First-principles data

[WC] trigonal Te (P3121, No. 152), neutral monovacancy, 27-atom simulation cell: calculated HOMO-LUMO gap = 0.000 eV
[HSEsol] Ga3PAsSb (P3m1, No. 156), Sn-on-Sb substitution, 1 out of 4: calculated HOMO-LUMO gap = 0.000 eV
[PBE0] alpha-PbO2-type TiO2, Ga-on-Ti substitution, dopant: Ga, 25%: calculated HOMO-LUMO gap = 2.158 eV, net spin magnetization integrated over the cell = 1 μB, largest on-site spin moment = 0.425 μB
[LDA] TlBiS2 (thallium bismuth sulfide) (R-3m, No. 166): calculated HOMO-LUMO gap = 0.026 eV
[PBE] 24R-SiC (R3m, No. 160), B-on-Si substitution (site 4 of 8), dopant: B, 12.5%: calculated HOMO-LUMO gap = 0.000 eV
[r2SCAN] InGaN2 (indium gallium nitride) (R3m, No. 160), Sn-on-Ga substitution, 1 out of 7: calculated HOMO-LUMO gap = 0.000 eV
[LDA] Janus SnSSe, P-on-Se substitution, +0.75% equibiaxial strain parallel to (0001), P doping level 11.1%: calculated HOMO-LUMO gap = 0.000 eV
[PBE+D3(BJ)] InGaSe2 (indium gallium selenide) (R3m, No. 160), Hg-on-In substitution, 1 out of 7: calculated HOMO-LUMO gap = 0.000 eV
[PBE] perovskite CsCdF3, neutral Cu interstitial, 40-atom simulation cell: calculated HOMO-LUMO gap = 0.000 eV
[LDA] B12P6As3BiSb2 (Pm, No. 6), neutral As antisite on the B site (site 9 of 9), 24-atom simulation cell: calculated HOMO-LUMO gap = 0.000 eV
[r2SCAN] InGaAs2 (indium gallium arsenide) (P3m1, No. 156), neutral Ga antisite on the In site, 36-atom simulation cell: calculated HOMO-LUMO gap = 0.062 eV
[r2SCAN] Hf3N4 (Fd-3m), neutral N vacancy, 28-atom cell: calculated HOMO-LUMO gap = 0.000 eV